Simulation summary

| formula | space group | system | theory | remark | result |
|---|---|---|---|---|---|
| InSb-I | - | Gd atom occupying an In lattice site (GdIn), 1 in every 16 substituted | LDA | doubtful | net spin magnetic moment per cell 7.248 μ_B; largest atomic spin magnetic moment 7.229 μ_B |
| SrTa2O6 | C2/m | - | HSE06+BSE | - | lowest direct exciton binding energy 1.077 eV; energy of the lowest optically active exciton 4.684 eV; real part of the complex refractive index at 589 nm with excitonic effects 2.074 |
| Cs₂IrF₂Br₄ | C2/m | Bi at the Ir position, 1 in every 4 substituted | vdW-DF-C09 | - | net spin magnetic moment per cell 4 μ_B; largest atomic spin magnetic moment 0.760 μ_B |
| Nb4Ru | P-1 | neutral Nb vacancy defect (VNb) (next to 12 Nb and 2 Ru), 35-atom supercell, Ru-rich conditions | HSE06 | doubtful: it includes the strain energy of another functional's geometry | E_f 3.5 eV |
| YAuO2(11-20) | R-3m | slab thickness = 12.4 Å | HISS | - | theoretical direct gap E_g,dir 3.826 eV |
| ZrNbGe2Sb2 | P4mm | neutral Zr vacancy defect (VZr), 24-atom supercell, referenced to the pure elements | HSE06 | doubtful: it includes the strain energy of another functional's geometry | E_f 4.3 eV |
| BaPdO3(10-10) | P63mc | slab thickness = 9.8 Å | HISS | doubtful: it includes the strain energy of another functional's geometry | γ_surf 0.5 J/m2 |
| NaBaSrO6At | F-43m | - | PET-MAD-S 1.6+D3(BJ) (machine-learned potential) | - | Debye temperature from elastic wave velocities 414.1 K |